Calculations on Cu4Ge2TeSSe4 (space group Cm) (1 + 1 superlattice) with HSEsol yield a median optical transition energy of 3.413 eV.
Calculations on lithium niobate-type zinc metagermanate with SevenNet-0 (machine-learned potential) yield a volume per atom of 10.0 Å³ per atom.
Calculations on NbWFe2Co8 (space group P-4m2) (periodic 1/1 multilayer) with r2SCAN yield a magnetic moment per atom of 1.35 μB/atom.
Calculations on Rh2Ag (space group P-3m1) with MACE-MPA-0 (machine-learned potential) yield an elastic modulus C44 of 47.43 GPa, a Hill-averaged Poisson ratio of 0.323, an isotropic aggregate V_P of 4.769 km/s, a polycrystalline transverse sound velocity of 2.440 km/s and a Debye temperature from elastic constants of 327.9 K.